First-principles data

| crystal | space group | case | method | remark | ΔE_sub [eV] |
|---|---|---|---|---|---|
| zirconium iron arsenide Zr6FeAs2 | P31m, no. 157 | As-site Ga, substitution level 1/6 | mBEEF | doubtful: it includes the strain energy of another functional's geometry | 1.59 |
| Cr2GaC MAX phase | P63/mmc | Ta substituting for Ga, 1 in 8 | MACE-MPA-0 (machine-learned potential) | - | 0.23 |
| LuSBr | Pmmn | P substituting for S, 1 in 8 | BEEF-vdW | doubtful: it includes the strain energy of another functional's geometry | 3.25 |
| pyrite-type GeN2 | Pa-3 | B substituting for N, 1 in 16 | LDA | doubtful: it includes the strain energy of another functional's geometry | 2.51 |
| titanium iron phosphide Ti3Fe4P4 | Immm, no. 71 | Ti-site Mo (6-fold site), substitution level 1/9 | GAM | doubtful: it includes the strain energy of another functional's geometry | 0.82 |
| lithium triniobate | P21/m, no. 11 | Li-site Cd, substitution level 1/4 | GGA-PBEsol | doubtful: it relaxed to a cell whose proportions differ from the given one's by over 8% | 3.29 |
| V2MoAl | P42/mmc | Cr substituting for Mo, 1 in 8 | r²SCAN+rVV10 | - | 0.48 |
| Bi3InSe6 | Cm | Si substituting for Bi (site 1 of 3), 1 in 9 | r²SCAN+D3(BJ) | - | 0.95 |
| intermetallic CoPt2Ni | Cm, no. 8 | Ni-site Cu (site 3 of 3), substitution level 1/12 | SevenNet-l3i5 (machine-learned potential) | - | -0.37 |
| intermetallic La2PtAl | R3m, no. 160 | Al-site Sn, substitution level 1/8 | vdW-DF3-opt2 | doubtful: it includes the strain energy of another functional's geometry | -0.21 |
| lanthanum iridium rhodium silicide La2Ir3RhSi4 | C222, no. 21 | Si-site In (next to 4 Ir and 1 Si), substitution level 1/12 | PET-MAD-S 1.6 (machine-learned potential) | - | 1.71 |
| Ta2W3C5 | Cm | Mo substituting for W (site 2 of 2), 1 in 9 | HSE | - | 0.02 |
| chromium gold selenide CrAuSe4 | P2/m, no. 10 | Cr-site Ta, substitution level 1/4 | r²SCAN+rVV10 | doubtful: it includes the strain energy of another functional's geometry | 0.52 |
| diarsenic trioxide | - | As-site Si (site 2 of 2) in a sheet, substitution level 1/8 | HSE | - | -1.44 |
| iridium germanide IrGe4 | P3121, no. 152 | Ge-site As (site 2 of 3), substitution level 1/24 | r²SCAN+SOC | doubtful: it includes the strain energy of another functional's geometry | -0.20 |
| strontium titanium ruthenium oxide Sr2TiRuO6 | Fm-3m, no. 225 | Sr-site Ba, substitution level 1/8 | r²SCAN+rVV10 | doubtful: it includes the strain energy of another functional's geometry | 0.16 |
| TiIrP | P31m | S substituting for P (9-fold site), 1 in 9 | PET-OMAD-S (machine-learned potential) | - | 0.84 |
| barium scandium palladium antimonide Ba2ScPd4Sb3 | C222, no. 21 | Ba-site La, substitution level 1/6 | OFR2 | doubtful: it includes the strain energy of another functional's geometry | -0.52 |
| Ga2Al2P3Sb | Pm, no. 6 | Sb-site Te, substitution level 1/4 | GGA-PBEsol | - | 0.30 |
| intermetallic HfVGa | I4/mmm, no. 139 | vanadium-site W, substitution level 1/10 | SCAN+rVV10 | doubtful: it includes the strain energy of another functional's geometry | 0.06 |
| scandium niobium carbide ScNbC2 | P63/mmc, no. 194 | Sc-site La, substitution level 1/8 | HSE | - | 2.36 |
| LaAg8Cu4 | C2/m | Pt substituting for Ag (14-fold site), 1 in 16 | HSE | - | -0.79 |
| NbAs2 | C2/m | Al substituting for As (8-fold site), 1 in 24 | BEEF-vdW | doubtful: it includes the strain energy of another functional's geometry | 1.53 |
| ordered SnS1.5Se0.5 | P3m1, no. 156 | Sn-site Sb (next to 6 S), substitution level 1/8 | PET-OMat-S+D3(BJ) (machine-learned potential) | - | 1.00 |